First-principles data

compound & system & functional & remark & result \\
\hline
gas-phase silyl group transfer between Ti(CH3)Cl3 and SiHCl3 producing Ti(SiCl3)Cl3 and CH4 & - & ωB97M-V//ωB97X-D3(BJ) & - & Eckart tunnelling factor κ at 100 °C for the highest TS 2.1; Eckart tunnelling factor κ at 200 °C for the highest TS 1.5; Eckart tunnelling factor κ at 300 °C for the highest TS 1.3; Eckart tunnelling factor κ at 400 °C for the highest TS 1.2 \\
In-Ga-Zn oxide (amorphous, 10:1:1 metal atomic ratio) & 13 O atoms (those within 4 Å of the defect) at an O vacancy holding one H (charge +1; as H on metal; the missing O was bonded to 2 Ga and 1 Zn; nearest metals Ga at 1.8 Å, Zn at 1.9 Å, Ga at 2.8 Å, Ga at 3.2 Å and In at 3.5 Å) & r2SCAN & not checked against measurements; a learned potential made the glass; without the cell's charged background, about 0.2 eV higher per unit of positive charge & mean O 1s binding energy shift in the initial-state approximation, relative to the same atoms without the defect -0.03 eV \\
diffusion of the interstitial Cu along the Σ11 (113)[1-10] symmetric tilt grain boundary in rock-salt TiN & - & r2SCAN & not checked against measurements; a path might leave an antisite behind & migration energy along [33-2] 3.00 eV; lowest-direction migration energy relative to bulk -0.38 eV; migration barrier in the easiest direction minus the bulk's, plus the segregation energy -7.79 eV \\
amorphous In-Ga-Zn oxide (In:Ga:Zn = 4:1:1) & In atom (bonded to 6 O; 3.21 Å from the defect) at interstitial H (charge -1; as a hydroxyl; nearest metals In at 2.6 Å, In at 2.7 Å, In at 2.8 Å, Zn at 3.2 Å and In at 3.2 Å) & r2SCAN & not checked against measurements; a learned potential made the glass; it may ionize in a larger cell; metals trap two of the electrons, and in HSE06 such forms are almost never as stable as charge +1; without the cell's charged background, about 0.2 eV higher per unit of positive charge; with the core hole its sign may differ & In 1s binding energy shift in the initial-state approximation, relative to the In mean in the pristine film -0.56 eV; initial-state indium 1s core-electron binding energy minus that of the same atom without the defect -0.13 eV \\